Simulation summary

compound	system	functional	remark	log10 of the rate of crossing the barrier in s⁻¹ (from the gas at 1 Torr, per free site, 100 °C)	log10 of the rate of crossing the barrier in s⁻¹ (from the gas at 1 Torr, per free site, 200 °C)	log10 of the rate of crossing the barrier in s⁻¹ (from the gas at 1 Torr, per free site, 300 °C)	log10 of the rate of crossing the barrier in s⁻¹ (from the gas at 1 Torr, per free site, 400 °C)
hydroxylated α-Al2O3(0001), with 15.3 bridging OH per nm²	reaction O-AlMeCl* + H2O2 → O-AlCl(OMe)* + H2O (oxidant's insertion; following O-H* + AlMe2Cl → O-AlMeCl* + CH4; the grafted Al is bonded to one O and two OH of the surface), cell area 1.37 nm²	transition-state theory on RPBE//r2SCAN+rVV10	not checked against measurements; a structure isn't fully relaxed	-5.4	-4.1	-3.3	-2.7